Computed values

Crystal	Space group	System	Method	Static dielectric constant κ
tetragonal ordered AlP0.5As0.5	P-4m2	ε_biax = -1.2% in the (001) plane	PBE	11